| Formula | Space group | Case | Method | Result | measured |
|---|---|---|---|---|---|
| zinc-blende AlP | - | +2.4% uniaxial strain along [111] | r2SCAN+D3(BJ)-ATM | softest optical mode frequency at q = 0 (negative if unstable) 430.6 1/cm; average ε∞ 7.345; long-wavelength index of refraction (isotropic average) 2.710; birefringence Δn (ne − no) 0.032 | unstrained AlP (F-43m): refractive index = 3.03 (near the band gap wavelength); unstrained AlP (zincblende, F-43m): electronic permittivity = 7.6 (300 K) |
| Cs2VI3F | Immm, No. 71 | +1% uniaxial strain along [010] | DFT-HSE06 | softest optical mode frequency at q = 0 (negative if unstable) 27.55 1/cm | - |